Simulation summary

Formula & System & Method & Remark & Result \\
\hline
bare wurtzite ZnO(10-10) & surface Zn atom (bonded to 3 O, and to Br of the adsorbate; level with the adsorbate-free surface's top heavy atom; Zn-O 1.94 to 2.08 Å, Zn-adsorbate Br 2.43 Å) beside reacted HBr (split into Br (on Zn) and H (on O)), coverage 0.75 per nm² & PBEsol ΔSCF on r²SCAN+rVV10 geometries & its lab check passed, but had no case like this; other products may be lower & zinc 2p3/2 core-electron binding energy shift (ΔCEBE) from the same level in the substrate 0.84 eV \\
W(110)-(2×1) with 0.5 ML of O in threefold hollow sites & Zn atom (in C2H5Zn; bonded to C, and to 3 W of the surface) of the adsorbed product of the step ZnEt2 → ZnEt* + Et*, coverage 0.88 × 10¹⁴ cm⁻² & PBEsol ΔSCF on r²SCAN+rVV10 geometries & not checked against measurements; the product may have lower forms & work-function-corrected Zn 2p3/2 core-level shift relative to Zn bonded to 2 C in gaseous ZnEt2 (adsorbate-free surface Φ added) -1.87 eV \\
bare zinc-blende ZnS(110) & surface Zn atom (bonded to 3 S, and to Cl of the adsorbate; 0.3 Å below the adsorbate-free surface's top heavy atom) beside intact adsorbed SiMe3Cl, coverage 0.82 per nm² & PBEsol ΔSCF on r²SCAN+rVV10 geometries & its lab check passed, but had no case like this & zinc 2p3/2 core-electron binding energy shift (ΔCEBE) from the same level in the substrate 0.06 eV \\